Simulation summary

[r2SCAN] W2MoReSe8, sheet: highest spin magnetic moment among all atomic sites = 0.576 μ_B
[LAK] NaMgBO3 [C2/c], Pb substituting for Na, 1 in 6 (remark: doubtful: it includes the strain energy of another functional's geometry): energy of substitution = 4.3 eV
[GFN1-xTB (tight binding)] Co2NiPtSi8 [P2/m]: G_VRH = 14.09 GPa, Young's modulus (Voigt–Reuss–Hill average) = 40.79 GPa, highest Γ-point phonon frequency of the simulation cell = 380.6 cm⁻¹, ν_VRH = 0.447, longitudinal sound velocity vl (polycrystalline) = 5.152 km s⁻¹, S-wave velocity of the polycrystalline material = 1.594 km s⁻¹
[PBEsol] Sn2Si5 [R3m], Si_Sn[0] (site 2 of 4), periodic cell with 42 atoms: density of electronic states g(E) within roughly 0.4 eV on either side of the Fermi level = 0.077 states/eV per atom